Ga2PAs [Pmn21], +1.6% uniaxial strain along [010]; PBEsol; longest distance from Ga to its first shell of neighbours 2.462 Å; mean transverse strain -0.361 %
In₃GaP₄ [Amm2, #38]; PBEsol; longest distance from Ga to its first shell of neighbours 2.434 Å
GaAl₂P₂As [Cm, #8], +3% equibiaxial strain in (001); PBE; longest distance from Ga to its first shell of neighbours 2.512 Å; strain normal to the (001) plane -1.193 %
Ga₃AlP₃As [Cm, #8], [010] axis strained uniaxially by +3%; PBEsol; longest distance from Ga to its first shell of neighbours 2.445 Å; mean transverse strain -0.726 %
Ga₂AlSb₃ [Imm2, #44], pressure: 6 GPa; PBE; longest distance from Ga to its first shell of neighbours 2.602 Å; change in volume -9.642 %
Ga₃AlO₆ [Cm, #8], [001] axis strained uniaxially by -2%; PBEsol; longest distance from Ga to its first shell of neighbours 2.061 Å; mean transverse strain 0.660 %
InGa₂Al₃N₆ [Cm, #8], -1.2% equibiaxial strain in (010); PBE; longest distance from Ga to its first shell of neighbours 2.027 Å; strain normal to the (010) plane 0.798 %
LiCo2GaO4 [C2/m], at 8 GPa; PBEsol; longest distance from Ga to its first shell of neighbours 2.077 Å; change in volume -6.661 %
ThCoGa₄ [Cmcm, #63]; r2SCAN; longest distance from Ga to its first shell of neighbours 3.278 Å
Ga₆AlN₇ [C2/m, #12], +1% equibiaxial strain in (100); PBE; longest distance from Ga to its first shell of neighbours 2.191 Å; strain normal to the (100) plane -0.831 %
In₂Ga₂P₃As [Pmm2, #25], [100] axis strained uniaxially by +1%; PBEsol; longest distance from Ga to its first shell of neighbours 2.467 Å; mean transverse strain -0.253 %
GaAlN₂ [Pmn2₁, #31], +0.8% equibiaxial strain in (001); PBE; longest distance from Ga to its first shell of neighbours 1.990 Å; strain normal to the (001) plane -0.382 %
Ag₂Co₂AlGaO₆ [Pmm2, #25], +2.4% equibiaxial strain in (001); PBE (remark: not the ground state); longest distance from Ga to its first shell of neighbours 2.021 Å; strain normal to the (001) plane -2.201 %
β-gallium sesquioxide, [010] axis strained uniaxially by +3%; PBE; longest distance from Ga to its first shell of neighbours 2.154 Å; mean transverse strain -0.807 %
GaAlO₃ [Cm, #8], +2% equibiaxial strain in (001); PBEsol; longest distance from Ga to its first shell of neighbours 2.109 Å; strain normal to the (001) plane -1.090 %
GaB₃N₂As₂ [Pmm2, #25], pressure: 8 GPa; rev-vdW-DF2; longest distance from Ga to its first shell of neighbours 1.803 Å; change in volume -12.43 %